Simulation summary

r2SCAN+rVV10 predicts that a free-standing (100) slab of antipolar orthorhombic (Pbca) HfO2 with 6 cation layers (indexed on a 10.0 × 5.2 × 5.0 Å cell, with 4 H2O taken up on each face per 26 Å² cell) (remark: not checked against measurements; the bare film is only metastable; some molecules are loosely bound and turn easily; sensitive to the arrangement of H) has an ionisation potential shift relative to the clean slab (measured from the bulk valence band maximum, averaged over the two faces) of -0.03 eV.
DFT (r2SCAN) predicts that the Ga_Al defect near the Al2O3-on-GaN(0001) interface (3.1 Å into the amorphous Al2O3 from interface 2, the N face, (000-1), of GaN against Al2O3, at a site bonded to 4 O, Fermi level at the VBM of GaN, against α-Ga and fcc Al) (remark: one site in one model; not checked against measurements) has a formation energy, charge state 0 of 3.24 eV.
PBE0-D3(BJ)//ωB97X-D3(BJ) gives the gas-phase silylation W((CH3)3CN)2(N(CH3)2)2 + SiH4 → W((CH3)3CN)2(N(CH3)2)(SiH3) + HN(CH3)2 (remark: not checked against measurements) a heat of reaction ΔH at 298 K of 35.2 kJ/mol.
binary-encounter-Bethe (BEB) theory on G0W0 levels//ωB97X-D3(BJ) predicts that gaseous ZnMe2(py) (name: dimethyl(pyridine)zinc) (remark: not checked against measurements) has a total electron impact ionisation cross-section at 10 eV of 0.320 Å², a total electron impact ionisation cross-section at 12 eV of 1.22 Å², a total electron impact ionisation cross-section at 15 eV of 3.60 Å², a total electron impact ionisation cross-section at 20 eV of 8.13 Å², a total electron impact ionisation cross-section at 30 eV of 15.0 Å² and a total electron impact ionisation cross-section at 50 eV of 20.9 Å².
r2SCAN ΔSCF on r2SCAN+rVV10 geometries predicts that a C atom (bonded to 2 F and C, and to N of the surface; one of 2 alike) of intact adsorbed hexafluorobutadiene on pristine GaN (10-10) facet (coverage 1.01 per nm²) (remark: its lab check passed, but had no case like this) has a BE(C 1s) relative to E_vac of the surface prior to adsorption (single-line experimental calibration) of 294.49 eV.
r2SCAN ΔSCF on r2SCAN+rVV10 geometries predicts that a W atom (in F5W; bonded to 5 F, and to 3 Pd of the surface) of the adsorbed product of the step WF6 → WF5* + F* on bare Pd(111) (coverage 0.95 per nm²) (remark: not checked against measurements; the product may have lower forms; less sure for a transition metal in a compound) has a XPS chemical shift of W 4f7/2 vs. W bonded to 6 F in WF6(g) (adsorbate-free surface work function added) of -6.28 eV, an initial-state W 4f7/2 binding energy shift (vs. W bound to 6 F in gaseous WF6, work function of the adsorbate-free surface added) of -2.13 eV and a final-state (FS) term of the W 4f7/2 CLS (ref. W bound to 6 F in WF6 gas, adsorbate-free surface WF added) of -4.15 eV.
LAK on r2SCAN geometries predicts that an O atom (bonded to 1 Ga and 3 Zn; 3.98 Å from the defect) at interstitial H (charge -1; as a hydroxyl; nearest metals Ga at 2.5 Å, Ga at 2.6 Å, Zn at 2.6 Å, Zn at 2.9 Å and Zn at 3.4 Å) in amorphous Ga-Zn oxide (Ga:Zn = 1:1) (remark: such values missed their lab check; a learned potential made the glass; metals trap two of the electrons; includes a lasting rearrangement of the glass) has a ¹⁷O NMR quadrupolar coupling parameter C_Q of -1.20 MHz.
transition-state theory on HSE06-D3(BJ)//r2SCAN+rVV10 with a ωB97M-V cluster correction predicts that the reaction O-H* + GeH4 → O-GeH3* + H2 (first ligand exchange) on α-cristobalite SiO2(101) at a hydroxyl coverage of 4.9 nm⁻² (one OH per silanol Si) (1.63 nm² cell) (remark: r2SCAN+rVV10 missed its lab check on barriers) has a log10 of the reaction rate per free site (s⁻¹) from the gas phase at 1 Torr and 100 °C of -21.9, a log10 of the reaction rate per free site (s⁻¹) from the gas phase at 1 Torr and 200 °C of -16.7, a log10 of the reaction rate per free site (s⁻¹) from the gas phase at 1 Torr and 300 °C of -13.3, a log10 of the reaction rate per free site (s⁻¹) from the gas phase at 1 Torr and 400 °C of -10.8, a lg(k/s⁻¹) for passage over the barrier from the adsorbed state at 100 °C of -15.6 and a lg(k/s⁻¹) for passage over the barrier from the adsorbed state at 200 °C of -9.8.
HSE06 on r2SCAN geometries predicts that an O atom (bonded to 1 In, 1 Ga and 1 Zn; 3.83 Å from the defect) at an O vacancy holding two H (charge +2; as one H on metal and a hydroxyl; the missing O was bonded to 2 In and 1 Ga; nearest metals Ga at 1.7 Å, In at 2.3 Å, In at 2.9 Å, In at 3.3 Å and Zn at 3.4 Å) in amorphous 3:1:1 indium-gallium-zinc oxide (remark: such values missed their lab check; a learned potential made the glass; includes a lasting rearrangement of the glass) has a ¹⁷O NMR quadrupolar coupling parameter C_Q of 5.47 MHz.
HSEsol predicts that a vacancy of Zn in zinc-blende ZnSe (space group F-43m) (in its lowest form at each charge) (remark: not checked against measurements) has a relaxation volume for q = -1, E_F at the VBM of -13.1 Å³, a defect relaxation volume in charge state -1 at E_F = E_CBM of -23.8 Å³, a biaxial strain coefficient of the formation energy ((001) plane, tensile strain positive) in charge state -1, Fermi energy at the valence-band maximum of 45 meV/%, a lowest slope of formation energy vs. tensile strain among defect orientations, uniaxial stress along [110], charge -1, Fermi level at the valence band maximum of 7 meV/% and a maximum strain derivative of the defect formation energy over orientations, uniaxial tension along [110], charge state -1, Fermi level at the VBM of 39 meV/%.
HSE06 (relaxed in HSE06) gives interstitial oxygen in amorphous indium zinc oxide (In:Zn = 1:3) (remark: a learned potential made the glass; not checked against measurements; it may sooner change its charge at some sites; a lower hop is often missed) a standard deviation over sites of the lowest single-hop barrier (charge -2, the spare oxide ion moves on) of 0.30 eV.
LAK on r2SCAN geometries gives an O atom (bonded to 3 In; 3.07 Å from the defect) at an O vacancy holding one H (charge -1; as H on metal; the missing O was bonded to 4 In; nearest metals In at 1.9 Å, In at 1.9 Å, In at 2.2 Å, In at 2.7 Å and In at 3.9 Å) in amorphous 4:1:1 indium-gallium-zinc oxide (remark: such values missed their lab check; a learned potential made the glass; it may ionize in a larger cell; metals trap two of the electrons, and in HSE06 such forms are almost never as stable as charge +1) a ¹⁷O NMR quadrupolar coupling parameter C_Q of 4.87 MHz.
DFT (r2SCAN) predicts that a substitutional chromium impurity at the aluminum site in Al3Ru2 (space group I4/mmm) (the lowest of the inequivalent sites) has a net Bader charge of chromium of 0.89 e, a magnetic moment on the Cr atom of 2.48 Bohr magnetons, a relaxation volume ΔV_rel of 0.3 Å³, a nearest Cr–Ru separation of 2.65 Å and a nearest Cr–Al separation of 2.76 Å.
RPBE//r2SCAN+rVV10 predicts that the etch step F2(g) → F (on the site's neighbour Ge) + F (on the site's own Ge), with the surface's Ge-Ge (the named bond) parted (the first reaction of F2 near the Ge-Ge chain bond of (*Ge)(*GeH)2GeF) on H-terminated Ge(110) (one H per surface Ge atom) (1.36 nm² cell) (remark: not checked against measurements) has a ΔE (separated reactants → product) of -4.69 eV.
harmonic transition-state theory on RPBE//rev-vdW-DF2 predicts that WBr5* → WBr4* + Br* over Si-terminated tetragonal WSi2(112) in the presence of 3.2 N(CH3)2 per nm² (1.24 nm² cell) (remark: the barrier may be too high, as the path starts above the reactants' lowest state; the surface itself rearranges; the layer rearranges into a higher form than its reference, and a lower one may exist; may be too fast, as any rise to the separated fragments isn't counted; the reactant is unbound in this method, so this means little) has a log10 of the forward rate constant in s⁻¹ at 200 °C of 6.1, a log10 of the forward rate constant in s⁻¹ at 300 °C of 7.3 and a log10 of the forward rate constant in s⁻¹ at 400 °C of 8.1.
rev-vdW-DF2 predicts that a heterostructure of monolayer HfSe2 on polar monolayer CuBiP2Se6 (√3×√3 on 1×1 cells, rotated by 30°, the polar layer strained to fit, as the polar layer's dipole switches from away from HfSe2 to toward it) (remark: not checked against measurements; sensitive to the choice of valence shells) has a ΔE per unit area of -0.24 meV/Å².
ωB97M(2) with measured sublimation enthalpies and rev-vdW-DF2's formation energy of the solid predicts that the reaction 5 Mo((CH3)3CN)2(N(CH3)2)2(g) + Si3H8(g) → Mo5Si3(s) + 10 CH3C(CH2)CH3(g) + 20 HCN(g) + 29 H2(g) (remark: the same calculation in ωB97M-V missed its lab check) has a reaction enthalpy ΔH at T = 298 K of 28.54 eV.
DD-RSH-CAM predicts that Mn on Bi's site in rhombohedral Bi2Se3 (space group R-3m) (remark: this charge state isn't settled) has a distance between Mn and its nearest neighbor Se in the -1 charge state of 2.74 Å and an off-centre displacement of the Mn atom at charge -1 of 0.13 Å.
DFT (r2SCAN) gives Mg on Hf's site next to Y on Hf's site in HfZrO4 (space group Pc) (an ordered alloy, in its lowest form at each charge) (remark: not checked against measurements) a P_min (q = -1, E_F at VBM), lowest principal value of the elastic dipole tensor P_ij (P > 0 for expansion) of -0.8 eV, an intermediate principal double-force moment of the defect (elastic dipole, positive = expansive), charge -1, Fermi level at the top of the valence band of 14.6 eV and a largest eigenvalue of the defect force-dipole tensor at charge -1, with the Fermi level at the valence band edge (positive when the defect expands the lattice) of 17.0 eV.
DFT (r2SCAN) gives the V_Al–B complex in AlSc (space group Pm-3m) (B next to 8 Sc and 6 Al, including the vacancy's formation, B taken from α-rhombohedral B, removed Al referred to the pure element) (remark: not checked against measurements) a solution energy without ZPE correction of 1.74 eV.
RPBE predicts that a single Zn adatom at an A step (with a square microfacet) of Re(0001) has a step-foot site energy referenced to the terrace of -0.549 eV.
r2SCAN with HSE06 band edges predicts that Bi on Al's site in CuAu-ordered GaAlAs2 (space group P-4m2) (an ordered alloy, in the growth that favours it most, with chemical potentials relative to the elements of 0 eV for Bi and -1.2 eV for Al) (remark: not checked against measurements) has a charge-state -1 formation energy (E_F at the VB maximum) of 3.89 eV and a charge-state -2 formation energy (E_F at the VB maximum) of 6.09 eV.
r2SCAN-D4//ωB97X-D3(BJ) predicts that the gas-phase protolysis RuCl4 + HBr → RuBrCl3 + HCl (remark: the same calculation in ωB97M-V missed its lab check on transition metals' reaction enthalpies; a ground state's spin is unsure) has a heat of reaction ΔH at 298 K of -18.4 kJ/mol.
DFT (r2SCAN) predicts that an In atom (neighbours O at 2.11, 2.19, 2.19, 2.19 and 2.25 Å; H at 1.89 Å; nearest metal Ga at 3.07 Å; 1.89 Å from the defect) at an O vacancy holding one H (charge -1; as H on metal; the missing O was bonded to 2 In and 1 Ga; nearest metals In at 1.9 Å, In at 2.1 Å, Ga at 2.4 Å, Ga at 3.3 Å and Ga at 3.4 Å) in amorphous In-Ga-Zn oxide (In:Ga:Zn = 3:2:1) (remark: not checked against measurements; a learned potential made the glass; it may ionize in a larger cell; metals trap two of the electrons, and in HSE06 such forms are almost never as stable as charge +1; without the cell's charged background, about 0.2 eV higher per unit of positive charge; with the core hole its sign may differ) has a ΔE_B(In 1s, initial state) with respect to the pristine-film In average of -0.13 eV and an In 1s binding energy shift in the initial-state approximation, relative to the same atom without the defect of 0.15 eV.
r2SCAN+rVV10 gives a single Si atom on freestanding graphene with one O-substituted nanopore (six-carbon ring removed, all 6 rim C atoms replaced) (remark: barely checked against measurements) a binding energy at the most stable site (relative to the free atom, positive if bound) of 2.78 eV.
r2SCAN ΔSCF on r2SCAN+rVV10 geometries gives a Cl atom (in BCl; bonded to B) of the adsorbed product of the step O-H* + O-BCl2* → (O)2BCl* + HCl (earlier: BCl3 binds at O-H and loses Cl as HCl) on hydroxylated α-Al2O3(0001) slab carrying 15.3 bridging OH groups per square nanometer of surface (coverage 0.73 per nm²) (remark: not checked against measurements; the product may have lower forms) a chemical shift ΔE_b of the chlorine 2p3/2 binding energy relative to chlorine bonded to boron in BCl3 vapour of -4.37 eV, an initial-state component of the Cl 2p3/2 binding energy shift with respect to Cl bound to B in gaseous BCl3 of -3.20 eV and an electronic relaxation part of the chlorine 2p3/2 XPS shift, referenced to Cl attached to B in BCl3 vapour of -1.17 eV.
BEEF-vdW on rev-vdW-DF2 geometries gives an ordered monolayer of the phosphonic acid C10H6F17O3P (R-PO(OH)2 → RPO3* + H2, R = 1H,1H,2H,2H-perfluorodecyl) on bare Al(111) (2.9 molecules per nm², 1 per cell) (remark: not checked against measurements) a work function Φ of the uncoated substrate of 4.26 eV.
binary-encounter-Bethe (BEB) theory on G0W0 levels//ωB97X-D3(BJ) gives gaseous Si(tBu)F3 (name: (tert-butyl)trifluorosilane) (remark: not checked against measurements) a total electron impact ionisation cross-section at 100 eV of 16.3 Å², a total electron impact ionisation cross-section at 200 eV of 13.7 Å², a total electron impact ionisation cross-section at 500 eV of 8.43 Å² and a total electron impact ionisation cross-section at 1000 eV of 5.21 Å².
LAK on r2SCAN geometries predicts that a Zn atom (bonded to 5 O; to 4 O without the defect; 3.66 Å from the defect) at an O vacancy with one H 3.7 Å away (charge +1; as H on metal; the missing O was bonded to 3 In and 1 Zn; the metals nearest to the vacant site are Zn at 1.6 Å, In at 2.1 Å, In at 2.6 Å, Zn at 3.0 Å and In at 3.0 Å) in amorphous 5:1:3 indium-gallium-zinc oxide (remark: such values missed their lab check; a learned potential made the glass) has a ⁶⁷Zn quadrupolar coupling constant C_Q of 35.6 MHz.
PW6B95-D3(BJ)//ωB97X-D3(BJ) predicts that the gas-phase ligand exchange MoH2(EtCp)2 + Zn(C2H5)2 → MoH(C2H5)(EtCp)2 + ZnH(C2H5) (remark: not checked against measurements) has a heat of reaction ΔH at 298 K of 43.4 kJ/mol.
PBEsol ΔSCF on r2SCAN+rVV10 geometries predicts that an I atom (in I3Ti; bonded to Ti, and to Zr of the surface) of reacted TiI4 (split into I3Ti (on O and Zr) and I (on Zr)) on clean (-111)-oriented monoclinic ZrO2 surface (coverage 0.75 per nm²) (remark: its lab check passed, but had no case like this; other products may be lower) has a BE(I 3d5/2) relative to E_vac of the surface prior to adsorption (single-line experimental calibration) of 624.60 eV.
DFT (r2SCAN) predicts that substitutional Ru on the Si site at the Si-terminated CoSi2(111)/β-Si3N4(0001) coincidence interface (one solute atom per 0.49 nm², matched at 4:1 surface cells, rotated by 0°, Si3N4 strained by -1.2% and -1.2%) (remark: not checked against measurements; an idealized interface, with no sites tried inside the Si3N4; depends on the coverage, as the cell is narrow; the fracture surfaces are metastable) has a fracture-surface segregation energy of a substitutional solute relative to bulk CoSi2, solute on the CoSi2 side (negative if bound) of -0.71 eV.